| crystal | symmetry | system | functional | average nearest-neighbor distance ⟨dNN⟩ [angstrom] | film thickness measured between the outermost atomic centers [angstrom] | separation of the closest pair of atoms [angstrom] |
|---|---|---|---|---|---|---|
| Ti3Ga(100) slab | Pmmn | 4.6 Å film | r2SCAN | 2.682 | 2.394 | 2.636 |
| SrPbSe2(110) slab | P4/mmm | 15.4 Å film | HSE06 | 3.033 | 12.45 | 2.919 |
| Y4N2STe2(110) slab | C2/m | 11.1 Å film | HSE06 | 2.403 | 10.86 | 2.072 |
| KMnTe2(100) slab | I-4m2 | 10.7 Å film | PBEsol | 2.782 | 8.729 | 2.455 |
| Ni5Ge(100) slab | C2/m | 3.7 Å film | r2SCAN | 2.337 | 2.282 | 2.282 |
| Au2Zn3(100) slab | Fdd2 | 9.2 Å film | r2SCAN | 2.614 | 7.331 | 2.566 |
| HfZrO(11-20) slab | P3m1 | 4.8 Å film | r2SCAN | 2.115 | 3.112 | 2.032 |
| ordered Ti2Ga0.5Al0.5N(11-20) slab | P-6m2 | 7.4 Å film | r2SCAN | 2.186 | 5.936 | 1.940 |